Computed values

Within HSE12, a Ca_{Mg} center (site 1 of 3) in Mg1 Te1 in R3m, #160 (1 in 21) is found to have a computed width of the largest electronic gap close to E_F of 3.591 eV and a computed occupied-unoccupied gap of 3.591 eV. Experimentally, undoped Mg1 Te1 (zincblende, F-43m) has a band gap of 3.4 eV (direct, low temperature).
Hg substituting for Ga (site 2 of 3) in GaAlO3 in Cm (1 in 9) was studied in DFT (LDA), where its net magnetic moment of the simulation cell (spin only) equals 1 μ_B and its largest local magnetic moment (spin contribution) equals 0.215 μ_B.
Within DFT-HSE06, the (001) face of La1 Pd4 Sn6 in I4̄2m, #121 (5.0 Å film) (remark: doubtful) is found to have an electronic DOS in a window of about ±0.2 eV centered on the Fermi energy of 0.391 states/eV per atom.
A neutral V_{Nb} center in Nb1 O8 Sc1 Si2 in I4̄, #82 (48-atom cell) was studied in r2SCAN50, where its computed occupied-unoccupied gap equals 0.000 eV, its net magnetic moment of the simulation cell (spin only) equals 5 μ_B and its largest local magnetic moment (spin contribution) equals 0.874 μ_B.
Within DFT-PBEsol, a (11-20) film of Cu1 La2 Ni1 O6 (about 11 Å thick, with N for the outermost O) is found to have an average nearest-neighbor distance ⟨d_NN⟩ of 1.964 Å, a z_max − z_min of the atomic positions of 10.38 Å and a substituent–host nearest-neighbor distance in the film of 1.688 Å.
A neutral Ti vacancy in Ti2TaSn in P4/mmm (32-atom cell) was studied in DFT-r2SCAN, where its mean outward relaxation of the nearest neighbours around the defect equals 0.000 Å and its largest displacement of a host atom equals 0.124 Å.
Within rVV10, 4H-Ag in P63/mmc is found to have an electronic DOS in a window of about ±0.2 eV centered on the Fermi energy of 0.278 states/eV per atom and an avg. Fermi velocity v_F of 13.57 10⁵ m/s.
Within DFT-HSE06, the (100) face of La2 Pd1 Rh2 in P4/mbm, #127 (7.4 Å film) (remark: doubtful: it includes the strain energy of another functional's geometry) is found to have a surface formation energy of 1.1 J m-2.